W4Mn in I4/m by r²SCAN → density of states at the Fermi level with spin-orbit coupling 0.93 per eV per atom, E<sub>coh</sub> with spin-orbit coupling 6.58 eV/atom
Fe<sub>2</sub>Pd<sub>9</sub>Sn in P4/mmm by r²SCAN → density of states at the Fermi level with spin-orbit coupling 0.45 per eV per atom
Pd4AuTe in Cmmm by r²SCAN → density of states at the Fermi level with spin-orbit coupling 0.45 per eV per atom
La<sub>2</sub>NiSb<sub>2</sub> in P6<sub>3</sub>/mmc by r²SCAN+rVV10 → density of states at the Fermi level with spin-orbit coupling 0.16 per eV per atom